Computed values

hydroxylated monoclinic HfO2(-111), with 2.3 terminal OH and 2.3 bridging OH per nm², after replacing 1.5 OH per nm² by Cl (1.31 nm² cell) was studied in RPBE//r2SCAN+rVV10, where its shift of the vacuum level from the unmodified surface (against the potential deep in the slab) equals 0.11 eV.
initially bare α-Al2O3(0001), after replacing 2.9 O per nm² by 2 F each (1.37 nm² cell) was studied in rev-vdW-DF2//r2SCAN+rVV10, where its shift of the vacuum level from the unmodified surface (against the potential deep in the slab) equals 0.86 eV.